## BaMgAgGa (space group R3m), at 3 GPa
PBEsol results
density of states within about 0.2 eV of the Fermi level: 0.610 states/eV per atom
mean Fermi velocity: 3.460 10⁵ m/s

## Si3Ge2Sn (space group I-4m2)
r²SCAN results
energy of formation: 0.1 eV/atom

## Zn2Cd3SeTe4 (space group Cm)
r²SCAN results
mean distance from the Zn site to its first shell of neighbours: 2.811 Å

## Fe₇AlN₂ (space group P4/mmm)
PBEsol results
computed band gap: 0.0 eV

## RuCu₂Pt₂Pd₄ (space group Imm2)
r²SCAN results
density of states within about 0.2 eV of the Fermi level: 0.683 states/eV per atom
spin polarisation near the Fermi level: -1.01 %
largest spin moment on one atom: 2.131 μB

## Ni₃Ag (space group Pmm2)
HSE06 results
remark: doubtful: it includes the strain energy of another functional's geometry
energy of formation: 0.2 eV/atom

## Pd₈Ga₂Bi (space group C2/m), lattice parameters set to Pd₈Si₂Bi values
HSE06 results
computed band gap: 0.0 eV

## RhAgCu₅Al (space group Pmm2)
SevenNet-l3i5 (machine-learned potential) results
remark: without LO-TO splitting
top optical phonon: 297 cm-1

## KAt (space group F4̄3m)
DSH results
computed smallest direct gap: 6.160 eV

## Sr₃As₂ (space group R3̄c)
PBEsol results
mean electron mass: 0.16 m_e

## SnHg₃S₄ (space group P4̄3m)
BLYP results
remark: doubtful
static permittivity: 23

## PtPd₅As (space group P4/mmm), under biaxial strain of +1.5% in the (001) plane, other dimensions fixed
r²SCAN results
density of states within about 0.2 eV of the Fermi level: 0.641 states/eV per atom
energy relative to the unstrained cell: 8.255 meV/atom
mean in-plane stress, positive in tension: 5.409 GPa

## C₆H₈B₂O₄ (space group P1̄), (010)-plane biaxial strain: +1.2%
HSE06+D3 results
mean electron mass: 1.61 m_e

## La₃TiSb₅ (space group P6₃/mcm), -3% strain along the [112̄0] axis, no transverse cell relaxation
r²SCAN results
remark: doubtful
density of states within about 0.4 eV of the Fermi level: 0.374 states/eV per atom

## Ta5Au3 (space group P4/mmm)
PBEsol results
density of states within about 0.2 eV of the Fermi level: 0.622 states/eV per atom

## CuZnGaSe₃ (space group Cm), Cm chemical order, 57% hetero-pairs
BEEF-vdW results
remark: doubtful: it includes the strain energy of another functional's geometry
energy of formation: -0.5 eV/atom